Calculated properties

Calculations on KNa<sub>8</sub>V<sub>3</sub>O<sub>3</sub>S<sub>9</sub> (space group #9) with PBEsol yield a ρ<sub>calc</sub> of 2.29 g/cm^3 and an energy relative to competing phases of 7 meV atom⁻¹.
Calculations on ordered K<sub>0.5</sub>Na<sub>0.5</sub>AlSb<sub>4</sub> (space group #31) with r2SCAN+rVV10 yield a ρ<sub>calc</sub> of 4.76 g/cm^3, an energy relative to competing phases of 10 meV atom⁻¹ and a cohesive energy of the solid of 2.91 eV per atom.
Calculations on Mg<sub>3</sub>Hf<sub>2</sub>N<sub>4</sub> (space group #166) with r2SCAN yield a ρ<sub>calc</sub> of 7.20 g/cm^3, an energy relative to competing phases of 67 meV atom⁻¹, a cohesive energy of the solid of 5.54 eV per atom and a total DOS at the Fermi energy of 0.11 per eV per atom.
Calculations on Ni4Nb2O9 (space group P3c1) with r2SCAN+U yield a ρ<sub>calc</sub> of 5.91 g/cm^3 and an energy relative to competing phases of 45 meV atom⁻¹.
With r2SCAN, we obtain for MgAu<sub>2</sub>O<sub>4</sub> (space group #15) a ρ<sub>calc</sub> of 9.59 g/cm^3, an energy relative to competing phases of -19 meV atom⁻¹ and a cohesive energy of the solid of 3.82 eV per atom.
Calculations on NaSbSe<sub>2</sub> (space group #227) with r2SCAN yield a ρ<sub>calc</sub> of 4.89 g/cm^3, an energy relative to competing phases of 37 meV atom⁻¹ and a cohesive energy of the solid of 2.89 eV per atom. Experimentally, NaSbSe2 (β, NaCl type, high-temperature modification, Fm-3m) has a density of 4.73 g/cm³ (X-ray density).
Calculations on Pt<sub>2</sub>Te<sub>3</sub> (space group #166) with r2SCAN+D4 yield a ρ<sub>calc</sub> of 10.64 g/cm^3, an energy relative to competing phases of -2 meV atom⁻¹ and a total DOS at the Fermi energy of 0.26 per eV per atom.
With r2SCAN, we obtain for MgAl<sub>2</sub>SiO<sub>6</sub> (space group #146) a ρ<sub>calc</sub> of 3.95 g/cm^3, an energy relative to competing phases of 112 meV atom⁻¹ and a cohesive energy of the solid of 6.14 eV per atom.
Calculations on YScTe<sub>2</sub> (space group #166) with r2SCAN yield a ρ<sub>calc</sub> of 5.90 g/cm^3, an energy relative to competing phases of 62 meV atom⁻¹, a cohesive energy of the solid of 4.56 eV per atom and a total DOS at the Fermi energy of 0.68 per eV per atom.
Calculations on HgBe<sub>4</sub>I<sub>10</sub> (space group #82) with r2SCAN yield a ρ<sub>calc</sub> of 3.25 g/cm^3, an energy relative to competing phases of 11 meV atom⁻¹ and a cohesive energy of the solid of 2.48 eV per atom.
Calculations on Ba<sub>2</sub>Pd (space group #164) with r2SCAN yield a ρ<sub>calc</sub> of 4.52 g/cm^3, an energy relative to competing phases of -19 meV atom⁻¹, a cohesive energy of the solid of 3.18 eV per atom and a total DOS at the Fermi energy of 0.46 per eV per atom.
With r2SCAN, we obtain for Lu<sub>3</sub>Au<sub>3</sub>Bi<sub>4</sub> (space group #220) a ρ<sub>calc</sub> of 12.93 g/cm^3, an energy relative to competing phases of 87 meV atom⁻¹ and a cohesive energy of the solid of 3.84 eV per atom.